Computed values

Calculations on K2ZnGeTe4 in I-42m with r²SCAN+rVV10 yield a quadrupole coupling size (Zn) of 2.89 MHz, a highest NQR line (Zn) of 0.866 MHz, a field gradient Vzz (Ge) of -0.70 ×10²¹ V/m², a field gradient's asymmetry (Ge) of 0.00, a quadrupole coupling size (Ge) of 3.33 MHz and a highest NQR line (Ge) of 0.555 MHz.

With r2SCAN, we obtain for ScZrSnC in P63mc a quadrupole coupling size (Zr) of 15.4 MHz, a highest NQR line (Zr) of 4.61 MHz, a field gradient Vzz (Sn) of -34.9 ×10²¹ V/m², a field gradient's asymmetry (Sn) of 0.00, a field gradient Vzz (C) of 0.33 ×10²¹ V/m² and a field gradient's asymmetry (C) of 0.00.